DFT results

L12 Fe3Pt (space group Pm-3m), (111) surface, 6.4 Å film by WC (remark: doubtful: it includes the strain energy of another functional's geometry) -> E_surf 2.48 J m-2
(111) vacancy-ordered double perovskite cesium chlorostannate surface (space group Fm-3m), 11.9 Å thick by PBEsol -> E_surf 0.07 J m-2
(010) Ti5CN4 surface (space group Immm), 4.3 Å thick by PET-OMat-S (machine-learned potential) -> E_surf 1.31 J m-2
(001) pyrite cobalt disulphide surface, 8.1 Å thick by PET-OMat-S (machine-learned potential) -> E_surf 0.27 J m-2
(010) NbVO5 surface (space group Cm), 7.4 Å thick by PET-MAD-S 1.6 (machine-learned potential) -> E_surf 0.45 J m-2
(010) Cd5HgS6 surface (space group Cm), 18.9 Å thick by PBE -> E_surf 0.34 J m-2
(110) rutile titanium(IV) oxide surface, 13.0 Å thick by r²SCAN+rVV10 (remark: doubtful: it includes the strain energy of another functional's geometry) -> E_surf 0.88 J m-2; vs experimental value: TiO2 (rutile, P42/mnm): mean surface energy 2.2 J/m² (anhydrous surface)
(10-10) L11 NiCu surface, 4.3 Å thick by PBEsol -> E_surf 2.32 J m-2
(110) Al2MnCu surface (space group P4/mmm), 6.0 Å thick by optB88-vdW (remark: doubtful: it includes the strain energy of another functional's geometry) -> E_surf 1.70 J m-2
(110) ZrTaC2 surface (space group P4/mmm), 4.6 Å thick by PBE -> E_surf 1.67 J m-2
WPt3 (space group I4/mmm), (100) surface, 5.9 Å film by PET-OMAD-S (machine-learned potential) -> E_surf 2.64 J m-2
(100) Zr3Ga2 surface (space group P4/mbm), 3.6 Å thick by MACE-MPA-0 (machine-learned potential) -> E_surf 1.84 J m-2
CaI2 (calcium diiodide) (space group Pnnm), (001) surface plane, 13.7 Å thick by r²SCAN -> E_surf 0.29 J m-2
(0001) SrCd2As2 surface (space group P-3m1), 14.7 Å thick by revTPSS (remark: doubtful: it includes the strain energy of another functional's geometry) -> E_surf 0.51 J m-2
(11-20) Sr2Cl2BrI surface (space group R3m), 4.8 Å thick by PET-MAD-S 1.6 (machine-learned potential) -> E_surf 0.24 J m-2
SrRuO3 (space group Pnma), (001) surface, 8.3 Å film by PBE+rVV10L (remark: doubtful: it includes the strain energy of another functional's geometry) -> E_surf 1.30 J m-2